{"formula": "C3H9ClSi", "sg": "P21/m, #11", "case": "[001]–[010] shear strain: +3.6%", "xc": "rVV10", "energy relative to the unstrained cell [meV/atom]": 0.137, "shear stress [GPa]": 0.132}
{"formula": "CaLa2RhO6", "sg": "R-3, #148", "case": "-1.5% isotropic strain within the (0001) plane", "xc": "PET-OMat-S (machine-learned potential)", "energy relative to the unstrained cell [meV/atom]": 4.707, "mean in-plane stress, positive in tension [GPa]": -3.619}
{"formula": "IrCoRhAl4", "sg": "Amm2, #38", "case": "-2% isotropic strain within the (001) plane", "xc": "PET-OMat-S (machine-learned potential)", "energy relative to the unstrained cell [meV/atom]": 12.26, "mean in-plane stress, positive in tension [GPa]": -7.111}
{"formula": "tetragonal indium monotelluride", "case": "under uniaxial strain of +2.4% in the [001] direction, other dimensions fixed", "xc": "PBEsol", "energy relative to the unstrained cell [meV/atom]": 3.320, "uniaxial stress, positive in tension [GPa]": 1.373}
{"formula": "Ba2BiTaO6", "sg": "C2/m", "case": "+3% biaxial strain in the (010) plane", "xc": "PBEsol", "remark": "doubtful: two programs disagree under PBEsol", "energy relative to the unstrained cell [meV/atom]": 18.77}
{"formula": "Al5GaN5As", "sg": "P1, #1", "case": "+1.2% isotropic strain within the (001) plane", "xc": "PET-MAD-S 1.6 (machine-learned potential)", "energy relative to the unstrained cell [meV/atom]": 3.323, "mean in-plane stress, positive in tension [GPa]": 3.631}
{"formula": "tetraphosphorus nonasulfide", "sg": "P21/c, #14", "case": "under uniaxial strain of -1% in the [100] direction", "xc": "rVV10", "energy relative to the unstrained cell [meV/atom]": 0.127, "uniaxial stress, positive in tension [GPa]": -0.161}
{"formula": "ordered Ta0.1Nb0.9", "sg": "P4/mmm, #123", "case": "-1% isotropic strain within the (001) plane", "xc": "PBEsol", "remark": "doubtful", "energy relative to the unstrained cell [meV/atom]": 2.405}